| compound | system | method | remark | E_vac − E_CBM [eV] |
|---|---|---|---|---|
| Mo₃SeS₂Te₃ | freestanding sheet | WC | doubtful | 4.14 |